Simulation summary

We ran HSE06 on r2SCAN geometries on an In atom (bonded to 6 O; to 5 O without the defect; 2.84 Å from the defect) at two interstitial H from a split H2 (charge 0; as one H on metal and a hydroxyl; the metals nearest to either H are In at 1.8 Å, Ga at 2.6 Å, In at 2.7 Å, In at 2.7 Å and In at 2.8 Å) in a-InGaO (In:Ga = 2:1) (remark: such values missed their lab check, which had only other elements; a learned potential made the glass; the sign means little, as η is near 1) and found that its quadrupole coupling C_Q of ¹¹⁵In is 146 MHz.